rev-vdW-DF2//r2SCAN+rVV10 predicts that initially bare β-Si3N4(10-10), after adsorbing 6.8 HBr per nm² (1.32 nm² cell) (remark: a rebuilt layer, which a real surface needn't reach) has a shift of the vacuum level from the unmodified surface (against the potential deep in the slab) of -0.50 eV.
rev-vdW-DF2//r2SCAN+rVV10 gives Ge(110), with one H on each top Ge atom, after replacing 2.2 H per nm² by Br (1.36 nm² cell) (remark: r2SCAN+rVV10 missed its lab check on level shifts) a shift of the vacuum level from the unmodified surface (against the potential deep in the slab) of 0.62 eV.
r2SCAN+rVV10 predicts that initially bare 4H-SiC(11-20) after adsorption of 11.2 HCl per nm² (1.07 nm² surface cell) (remark: a rebuilt layer, which a real surface needn't reach; this method missed its lab check on level shifts) has a shift of the vacuum level from the unmodified surface (against the potential deep in the slab) of 0.82 eV.
HSE06//r2SCAN+rVV10 predicts that α-quartz SiO2(10-10) with 7.6 vicinal silanols per nm², after replacing 7.6 OH per nm² by F (1.31 nm² surface cell) has a shift of the vacuum level from the unmodified surface (against the potential deep in the slab) of 0.93 eV.
rev-vdW-DF2//r2SCAN+rVV10 predicts that O-covered diamond(100) at 7.9 O atoms/nm², starting from the clean (2×1) symmetric-dimer surface (1.01 nm² surface cell) (remark: a rebuilt layer, which a real surface needn't reach; r2SCAN+rVV10 missed its lab check on level shifts; r2SCAN+rVV10's magnetism here may be an artefact) has a shift of the vacuum level from the unmodified surface (against the potential deep in the slab) of 1.73 eV.
rev-vdW-DF2//r2SCAN+rVV10 gives a rearranged form of fluorinated α-Al2O3(1-102), with terminal F and bridging F, after adsorbing 1.6 HF per nm² (1.22 nm² cell) (remark: a rebuilt layer, which a real surface needn't reach) a shift of the vacuum level from the unmodified surface (against the potential deep in the slab) of 0.65 eV.
rev-vdW-DF2//r2SCAN+rVV10 gives initially bare InP(110), after adsorbing 2.0 O per nm² (1.47 nm² cell) (remark: a rebuilt layer, which a real surface needn't reach; r2SCAN+rVV10 missed its lab check on level shifts) a shift of the vacuum level from the unmodified surface (against the potential deep in the slab) of 0.01 eV.
RPBE//r2SCAN+rVV10 predicts that monolayer F-terminated Si(111) (one F per top Si atom) after uptake of a further 6.9 F atoms per nm² (1.15 nm² surface cell) (remark: a rebuilt layer, which a real surface needn't reach; r2SCAN+rVV10 missed its lab check on level shifts) has a shift of the vacuum level from the unmodified surface (against the potential deep in the slab) of -0.13 eV.
r2SCAN+rVV10 gives the initially bare rutile SnO2(110) surface at HF coverage of 1.6 nm⁻² (1.29 nm² surface cell) (remark: sensitive to the slab's thickness) a shift of the vacuum level from the unmodified surface (against the potential deep in the slab) of 0.05 eV.
r2SCAN+rVV10 predicts that initially bare m-ZrO2(-111) after adsorption of 3.0 HF/nm² (1.33 nm² surface cell) (remark: a rebuilt layer, which a real surface needn't reach) has a shift of the vacuum level from the unmodified surface (against the potential deep in the slab) of -0.23 eV.